DD-PBE0 run on F on O's site in amorphous InGaZnO4, mean over sites (remark: a learned potential made the glass; not checked against measurements) finished: reaction energy of filling the O vacancy (negative if favourable) (from ½F2, charge 0 when empty and +1 when filled, Fermi level at the conduction band minimum) = -4.10 eV, reaction energy of filling the O vacancy (negative if favourable) (from ½F2, charge +2 when empty and +1 when filled, Fermi level at the conduction band minimum) = -4.97 eV